First-principles data

Ni3 Pt1 Si4 (001) surface (Pm, monoclinic), terminated by half a layer of Si over Ni, Ni, Si and Si
functional: r²SCAN
work function: 4.6 eV